Simulation summary

LaSF (space group R-3m)
functional: r²SCAN
calculated lowest direct band-gap energy E_dir: 3.506 eV
experimental value: LaSF (tetragonal, PbFCl type, P4/nmm): optical gap = 3.0 eV (diffuse reflectance)

Cd₃SSeTe (space group Imm2), with the lattice vectors of Hg₃SSeTe
functional: PET-OMat-S (machine-learned potential)
lowest Γ-point phonon frequency excluding acoustic modes (imaginary reported as negative): 37.38 cm-1